DFT results

BaCaGa (P4/nmm, tetragonal) by r2SCAN → unscreened plasma energy of free electrons 1.88 eV, least unscreened plasma energy over polarisations 1.53 eV, lowest plasmon 8.90 eV, plasmonic quality −ε1/ε2 at 633 nm 0.10, sunlight absorbed by an opaque piece 52 %, daylight through a 10 nm film 35 %
LaNiGe3 (Cmmm, orthorhombic) by r2SCAN → unscreened plasma energy of free electrons 3.73 eV, least unscreened plasma energy over polarisations 2.25 eV, lowest plasmon 15.01 eV, sunlight absorbed by an opaque piece 46 %, daylight through a 10 nm film 26 %, width of hyperbolic range 0.00 eV
Sr2Cu2Zn3 (C2/m, monoclinic) by r2SCAN → unscreened plasma energy of free electrons 4.93 eV, least unscreened plasma energy over polarisations 3.78 eV, lowest plasmon 10.62 eV, plasmonic quality −ε1/ε2 at 633 nm 0.87, sunlight absorbed by an opaque piece 33 %, daylight through a 10 nm film 40 %
DyS2 (P4/nmm, tetragonal) by r2SCAN → unscreened plasma energy of free electrons 5.47 eV, least unscreened plasma energy over polarisations 0.19 eV, lowest plasmon 2.55 eV, width of clear window above plasmon 0.00 eV, plasmonic quality −ε1/ε2 at 633 nm 0.35, sunlight absorbed by an opaque piece 45 %
Mg3In (P6_3/mmc, hexagonal) by r2SCAN → unscreened plasma energy of free electrons 6.91 eV, least unscreened plasma energy over polarisations 6.81 eV, lowest plasmon 11.55 eV, plasmonic quality −ε1/ε2 at 633 nm 1.4, sunlight absorbed by an opaque piece 16 %, daylight through a 10 nm film 15 %
Ca2MgAu2Al3 (Cm, monoclinic) by r2SCAN → unscreened plasma energy of free electrons 4.39 eV, least unscreened plasma energy over polarisations 3.97 eV, lowest plasmon 12.54 eV, sunlight absorbed by an opaque piece 40 %, daylight through a 10 nm film 23 %, width of hyperbolic range 0.00 eV
Pd5Au5In2 (C2/m) by r2SCAN → unscreened plasma energy of free electrons 5.79 eV, least unscreened plasma energy over polarisations 4.98 eV, plasmonic quality −ε1/ε2 at 633 nm 0.60, sunlight absorbed by an opaque piece 33 %, daylight through a 10 nm film 32 %, width of hyperbolic range 0.00 eV
La4CoNi (P21/m) by r2SCAN → unscreened plasma energy of free electrons 2.19 eV, least unscreened plasma energy over polarisations 1.40 eV, lowest plasmon 10.82 eV, plasmonic quality −ε1/ε2 at 633 nm 0.20, sunlight absorbed by an opaque piece 39 %, daylight through a 10 nm film 22 %
Ba2Rh3PdSn4 (P-4m2, tetragonal) by r2SCAN → unscreened plasma energy of free electrons 3.76 eV, least unscreened plasma energy over polarisations 2.04 eV, lowest plasmon 11.28 eV, plasmonic quality −ε1/ε2 at 633 nm 0.61, sunlight absorbed by an opaque piece 39 %, daylight through a 10 nm film 43 %
Sc2Ga3Al (Fmmm, orthorhombic) by r2SCAN → unscreened plasma energy of free electrons 4.39 eV, least unscreened plasma energy over polarisations 3.86 eV, lowest plasmon 15.00 eV, sunlight absorbed by an opaque piece 43 %, daylight through a 10 nm film 21 %, width of hyperbolic range 0.00 eV
LaAgCd (P-6m2) by r2SCAN → unscreened plasma energy of free electrons 3.96 eV, least unscreened plasma energy over polarisations 3.56 eV, lowest plasmon 3.83 eV, width of clear window above plasmon 0.00 eV, plasmonic quality −ε1/ε2 at 633 nm 1.0, sunlight absorbed by an opaque piece 34 %
LaMgAuAl2 (Imm2) by r2SCAN → unscreened plasma energy of free electrons 4.39 eV, least unscreened plasma energy over polarisations 4.22 eV, lowest plasmon 12.01 eV, plasmonic quality −ε1/ε2 at 633 nm 0.26, sunlight absorbed by an opaque piece 40 %, daylight through a 10 nm film 24 %